Computed values

Ag5Sc6Li3Si4 (space group P-62m) by DFT (r2SCAN) => magnetization M 0.00 μB per atom